## Ga_As defect near the Al2O3/In0.5Ga0.5As(001) interface with cation termination, 2.6 Å deep in In0.5Ga0.5As, measured from interface 1 (upper cation-terminated (001) face of In0.5Ga0.5As against Al2O3), 2 Ga + 2 In neighbours
r²SCAN results
remark: one site in one model; one charge is only metastable; includes a wider rearrangement of the stack; the same calculation in HSE06 missed its lab check
transition level above valence band of In0.5Ga0.5As (-1/-2): 0.73 eV